formula  symmetry  case  method  remark  spin polarisation near the Fermi level [%]
MoCr3Rh4(100) surface  I4/mmm  3.7 Å thick  DFT-LDA  not the ground state; doubtful: the run may have ended in a false, metastable or unconverged electronic or spin state  34.55
CrGa2Sb2(010) surface  Ibam  11.7 Å thick  GGA-PBEsol  doubtful  45.59